Simulation summary

At the PBEsol+DMFT level, VCuAl (P4/nmm) shows a largest local d moment surviving at long times in the paramagnet of 0.222 Bohr magnetons, an instantaneous d-shell moment (maximum over sites) of 1.893 Bohr magnetons and a QP mass enhancement of 1.234.
At the PBEsol+DMFT level, titanium tin carbide MAX phase (P6$_{3}$/mmc) shows a largest local d moment surviving at long times in the paramagnet of 0.064 Bohr magnetons, an instantaneous d-shell moment (maximum over sites) of 1.573 Bohr magnetons and a QP mass enhancement of 1.113.
At the PBEsol+DMFT level, FeCo$_{2}$Ni$_{2}$Pt (Amm2) (periodic 1/1 multilayer) shows a largest local d moment surviving at long times in the paramagnet of 2.317 Bohr magnetons and an instantaneous d-shell moment (maximum over sites) of 2.644 Bohr magnetons.
At the PBEsol+DMFT level, a nanosheet of NbS$_{2}$H shows a largest local d moment surviving at long times in the paramagnet of 0.000 Bohr magnetons and an instantaneous d-shell moment (maximum over sites) of 1.650 Bohr magnetons.
At the PBEsol+DMFT level, Nb$_{2}$Fe$_{3}$Pt$_{3}$ (Pmmm) shows a largest local d moment surviving at long times in the paramagnet of 1.583 Bohr magnetons, an instantaneous d-shell moment (maximum over sites) of 2.251 Bohr magnetons and a QP mass enhancement of 2.351.
According to PBEsol+DMFT, dichromium phosphide (Fm$\bar{3}$m) has a largest local d moment surviving at long times in the paramagnet of 1.665 Bohr magnetons, an instantaneous d-shell moment (maximum over sites) of 2.515 Bohr magnetons and a QP mass enhancement of 3.563.
According to PBEsol+DMFT, ZrV2C (Cmcm) has a largest local d moment surviving at long times in the paramagnet of 0.200 Bohr magnetons, an instantaneous d-shell moment (maximum over sites) of 1.831 Bohr magnetons and a QP mass enhancement of 1.240.
According to PBEsol+DMFT, ordered RhAl$_{0.5}$In$_{0.5}$ (Fm$\bar{3}$m) (periodic 1/1 multilayer) has a largest local d moment surviving at long times in the paramagnet of 0.065 Bohr magnetons, an instantaneous d-shell moment (maximum over sites) of 1.131 Bohr magnetons and a QP mass enhancement of 1.110.
At the PBEsol+DMFT level, SrRh2B2 (Fddd) shows a largest local d moment surviving at long times in the paramagnet of 0.021 Bohr magnetons, an instantaneous d-shell moment (maximum over sites) of 1.210 Bohr magnetons and a QP mass enhancement of 1.032.
At the PBEsol+DMFT level, TaTi (P$\bar{6}$m2) (periodic 1/1 multilayer) shows a largest local d moment surviving at long times in the paramagnet of 0.189 Bohr magnetons, an instantaneous d-shell moment (maximum over sites) of 1.638 Bohr magnetons and a QP mass enhancement of 1.128.
According to PBEsol+DMFT, Cr$_{2}$Rh (Fd$\bar{3}$m) has a largest local d moment surviving at long times in the paramagnet of 0.192 Bohr magnetons, an instantaneous d-shell moment (maximum over sites) of 1.934 Bohr magnetons and a QP mass enhancement of 1.238.
At the PBEsol+DMFT level, CoPdMn$_{2}$ (R$\bar{3}$m) shows a largest local d moment surviving at long times in the paramagnet of 3.491 Bohr magnetons and an instantaneous d-shell moment (maximum over sites) of 3.658 Bohr magnetons.
According to PBEsol+DMFT, hcp niobium has a largest local d moment surviving at long times in the paramagnet of 0.135 Bohr magnetons, an instantaneous d-shell moment (maximum over sites) of 1.751 Bohr magnetons and a QP mass enhancement of 1.130.
At the PBEsol+DMFT level, Ti$_{4}$AlGaO$_{2}$ (P$\bar{6}$m2) (periodic 1/1 multilayer) shows a largest local d moment surviving at long times in the paramagnet of 0.186 Bohr magnetons, an instantaneous d-shell moment (maximum over sites) of 1.604 Bohr magnetons and a QP mass enhancement of 1.265.
According to PBEsol+DMFT, Fe$_{3}$Co$_{2}$Ir$_{2}$Cu (P4mm) (periodic 1/1 multilayer) has a largest local d moment surviving at long times in the paramagnet of 2.450 Bohr magnetons and an instantaneous d-shell moment (maximum over sites) of 2.710 Bohr magnetons.
According to PBEsol+DMFT, ScCoC$_{2}$ (Amm2) has a largest local d moment surviving at long times in the paramagnet of 0.134 Bohr magnetons, an instantaneous d-shell moment (maximum over sites) of 1.417 Bohr magnetons and a QP mass enhancement of 1.267.